{"formula": "reaction Mo(CH2CHCH2)Cp(CO)2* → Mo(CH2CCH2)Cp(CO)2* + H* on Mo(321) precovered with 10.8 O per nm²", "case": "slab cell with a surface area of 1.67 nm²", "xc": "RPBE//rev-vdW-DF2", "remark": "the clean surface was searched harder than the layer; it binds differently on the clean surface", "energy of the transition state less that on the clean surface, both relative to the gas [eV]": 4.41}
{"formula": "interstitial ruthenium within the layer of free-standing single-layer 2H-MoS2", "xc": "HSE", "remark": "the same atoms are lower as another defect; such values missed their lab check", "transition level above valence band (+1/0) [eV]": 0.47, "transition level below conduction band (+1/0) [eV]": 1.75, "transition level relative to the vacuum level (+1/0) [eV]": -5.91, "transition level above valence band (0/-1) [eV]": 2.58, "transition level below conduction band (0/-1) [eV]": -0.35, "transition level relative to the vacuum level (0/-1) [eV]": -3.80}
{"formula": "diamond-cubic germanium", "sg": "Fd-3m", "case": "complex of B on a lattice site and Sb on a lattice site, at the measured lattice, charge 0, atom: B with 3 Ge at 2.14 Å and 1 Sb at 2.33 Å, part of the defect", "xc": "r²SCAN", "Bader charge of B (ground state) [e]": -0.31}
{"formula": "Pt(CH2CHCH2)2 + CH3SH → Pt(CH2CHCH2)(CH3S) + CH3CHCH2 (gas-phase protonolysis)", "xc": "ωB97X-D3(BJ)", "reaction entropy at 298 K and 1 bar [J/(mol K)]": 36.5, "zero-point contribution to the reaction enthalpy [kJ/mol]": 4.3}
{"formula": "zinc-blende GaAs", "sg": "F-43m", "case": "S on As's site, in its lowest form at each charge", "xc": "HSE", "isotropic principal value of the elastic dipole (positive if it expands the crystal) (charge +1, Fermi level at the valence band top) [eV]": -0.9}
{"formula": "Σ35 (513)[11-2] symmetric tilt grain boundary in fcc Cu", "case": "uniaxial tension normal to the boundary at 0 K, in-plane lattice fixed, 40-site bicrystal, narrowest width 4.4 Å, boundary spacing 12 Å", "xc": "GGA-PBEsol", "remark": "not checked against measurements; the boundary rearranged before its highest stress", "change in the ideal tensile strength from the perfect crystal's (that being pulled the same way in its smallest cell) [%]": -15.2}
{"formula": "Zr(NMe2)4 adsorbed on Si(100)-(2×1), with one NH2 and one H on each dimer, and every NH2 on the same side of the row", "case": "coverage 0.85 per nm², intact", "xc": "RPBE-D3//r²SCAN+rVV10", "remark": "not checked against measurements", "adsorption energy (negative if bound) [eV]": -0.92}
{"formula": "ferroelectric LiNbO3", "sg": "R3c", "case": "vanadium (V, which isn't a vacancy) on Li's site", "xc": "DD-RSH-CAM", "remark": "less sure for a partly filled d or f shell; the carriers may be the host's own; a charge may not be stable; this method missed its lab check", "transition level above valence band (0/-2) [eV]": 5.44, "transition level below conduction band (0/-2) [eV]": 0.76}